Simulation summary

With GGA-PBEsol, we obtain for GaBP2 [P3m1] (remark: without LO-TO splitting) a highest phonon wavenumber at q = 0 (without LO–TO splitting) of 726 cm^-1.
With MACE-MPA-0 (machine-learned potential), we obtain for Ga2Co4NbTa [P4/mmm, no. 123] a ΔH_mix relative to TaCo2Ga (Fm-3m) and NbCo2Ga (Fm-3m) of -1.160 meV/atom.
Calculations on the (110) AgMn2Hf3 surface [P4/mmm, no. 123] (6.6 Å film) with r2SCAN meta-GGA yield a density of states within about 0.2 eV of the Fermi energy of 0.679 states/eV per atom, a spin polarisation in the vicinity of the Fermi level of -31.97 % and a largest local magnetic moment (spin contribution) of 2.920 μ_B.
With HSE06 hybrid DFT, we obtain for the Zn_Ca defect in orthorhombic CaGeO3 perovskite (25% Zn) a computed widest DOS gap near the Fermi level EF of 3.883 eV and a computed E_LUMO − E_HOMO of 3.883 eV.
Calculations on the (110) In5TiSc4 surface [P4/mmm, no. 123] (4.4 Å film) with GGA-PBEsol yield an E_surf of 1.1 J m⁻².
With GGA-PBEsol, we obtain for a two-dimensional structure of PtSnTaS6 a density of states within about 0.4 eV of the Fermi energy of 0.314 states/eV per atom.
With HSE06 hybrid DFT, we obtain for the (11-20) surface of Hf2NiCu3Ga2 [P3m1] (10.3 Å film) (remark: doubtful: it includes the strain energy of another functional's geometry) an E_surf of 2.0 J m⁻².
Calculations on the (11-20) Sc2TeSe surface [P-6m2, no. 187] (3.9 Å film) with GGA-PBEsol yield a computed energy gap of 0.0 eV.